[LAK on r²SCAN geometries] amorphous Ga-Zn mixed oxide with a molar Ga-to-Zn ratio of 1:5, O atom (bonded to 4 Zn; 2.84 Å from the defect) at an O vacancy (charge +2; the missing O was bonded to 4 Zn; nearest metals Zn at 1.9 Å, Zn at 2.0 Å, Zn at 2.3 Å, Zn at 2.4 Å and Ga at 2.9 Å) (remark: such values missed their lab check; a learned potential made the glass): ¹⁷O quadrupole coupling constant (C_Q) = -2.38 MHz
[harmonic transition-state theory on r²SCAN+rVV10//rev-vdW-DF2] CH3CH2CH3(ads) → CH3CH2CH2(ads) + H(ads) on Al/Cu-terminated η2-CuAl(001) in the b < c < a axis setting (remark: the same calculation in rev-vdW-DF2 missed its lab check on barriers): log10 of the forward rate constant in s⁻¹ at 200 °C = -2.0, log10 of the forward rate constant in s⁻¹ at 300 °C = 0.4, log10 of the forward rate constant in s⁻¹ at 400 °C = 2.1, common logarithm of the rate constant of the back reaction in s⁻¹ per site, at 300 °C and unit coverages = 0.7, log10 of the reaction probability per gas-surface collision at 300 °C = -11.9